{"compound": "Cr₂AgS₄", "space_group": "I4₁/amd, No. 141", "method": "DFT (r2SCAN)", "density of states within about 0.4 eV of the Fermi energy [states/eV per atom]": 0.382, "spin polarization near the Fermi level [%]": 61.42, "largest local magnetic moment (spin contribution) [Bohr magnetons]": 2.844}
{"compound": "Sc4IrPd3", "space_group": "P4/mmm", "system": "neutral Pd-on-Sc antisite (next to 8 Pd and 6 Sc), 32-atom cell, from the pure elements", "method": "PET-OMAD-S (machine-learned potential)", "defect formation energy [eV]": 0.66}
{"compound": "ordered Ba₀.₅Sr₀.₅LaF₅", "space_group": "I4/mmm, No. 139", "method": "PBEsol+D3", "harmonic mean of the directional hole effective masses [m₀]": 2.774}
{"compound": "Ti₄Mo₃", "system": "(101̄1)-oriented film, approx. thickness: 11 Å, orientation: {433} (parent cubic basis), substitution: Nb for outermost Ti", "method": "DFT (LDA)", "density of states within about 0.2 eV of the Fermi energy [states/eV per atom]": 1.533}
{"compound": "tetragonal platinum(II) sulfide", "method": "B1WC", "calculated largest energy gap near the Fermi level [eV]": 1.615, "calculated energy separation between the highest filled and lowest empty states [eV]": 1.615, "experiment": "optical gap = 0.8 eV (298 K)"}
{"compound": "Ca₂MgCu₄Si₃", "space_group": "P4̄m2, No. 115", "system": "Sb(Si) center (4-fold site), 1 out of 12", "method": "HSEsol", "density of states within about 0.4 eV of the Fermi energy [states/eV per atom]": 0.310}
{"compound": "y-yttrium disilicate", "system": "Sb(Si) center (site 1 of 2), 1 out of 8", "method": "hybrid DFT (HSE06)", "calculated largest energy gap near the Fermi level [eV]": 2.880, "calculated energy separation between the highest filled and lowest empty states [eV]": 2.074, "net spin magnetisation per cell [Bohr magnetons]": 1, "largest local magnetic moment (spin contribution) [Bohr magnetons]": 0.171}
{"compound": "yuanjiangite (AuSn)", "method": "WC", "density of states within about 0.4 eV of the Fermi energy [states/eV per atom]": 0.344}
{"compound": "Pd14CuBi", "space_group": "Amm2", "system": "neutral Bi-on-Pd antisite (site 7 of 7), 32-atom cell", "method": "hybrid DFT (HSE06)", "density of states within about 0.4 eV of the Fermi energy [states/eV per atom]": 0.800}
{"compound": "SrMn₂Si₂", "space_group": "Fmmm, No. 69", "method": "PBEsol+DMFT", "largest long-lived d-shell local moment in the paramagnetic state [Bohr magnetons]": 3.295, "max. instantaneous d moment [Bohr magnetons]": 3.495}
{"compound": "ordered BaIn₃.₅Al₀.₅", "space_group": "C222, No. 21", "system": "Pb(In) center (site 1 of 5), 1 out of 21", "method": "hybrid DFT (HSE06)", "density of states within about 0.4 eV of the Fermi energy [states/eV per atom]": 0.259}
{"compound": "Zr2N2O", "space_group": "C2/m", "system": "(010) surface, 8.5 Å film", "method": "r2SCAN+D3(BJ)-ATM", "ionisation energy [eV]": 4.68}